{"formula": "Fe4Co6MnPd5", "sg": "P-1", "xc": "hybrid DFT (HSE06)", "magnetization M [μB per atom]": 1.86}
{"formula": "TiPtSi", "sg": "P-62m, #189", "xc": "optPBE-vdW", "θ_D from the mean sound velocity [K]": 395.6}
{"formula": "ZrVMoN3", "sg": "I4mm, #107", "xc": "MACE-MPA-0 (machine-learned potential)", "C44 [GPa]": 36.25, "polycrystalline Poisson's ratio ν (Hill average)": 0.359, "polycrystalline longitudinal sound velocity [km s⁻¹]": 7.168, "shear sound speed (polycrystalline) [km s⁻¹]": 3.364, "θ_D from the mean sound velocity [K]": 510.4}
{"formula": "Cd2TlAlCl4", "sg": "Cm, #8", "xc": "DFT (PBEsol)", "ΔH_f [eV atom⁻¹]": -0.89}
{"formula": "AuAgCl5", "sg": "C2/m, #12", "xc": "vdW-DF-cx", "remark": "doubtful: it relaxed to a cell whose proportions differ from the given one's by over 8%", "ΔH_f [eV atom⁻¹]": -0.41}
{"formula": "Rh8Al5Ga3", "sg": "R3", "xc": "PET-OMAD-S+D3(BJ) (machine-learned potential)", "average volume per atom [A^3/atom]": 13.2}
{"formula": "Hf2W7", "sg": "P-3m1, #164", "case": "(0001) biaxial strain, ε = -1%", "xc": "MVS", "electronic DOS in a window of about ±0.2 eV centered on the Fermi energy [states/eV per atom]": 0.749}
{"formula": "NbWMoS6", "sg": "Cm, #8", "xc": "optB88-vdW", "remark": "doubtful: it includes the strain energy of another functional's geometry", "ΔH_f [eV atom⁻¹]": -1.17}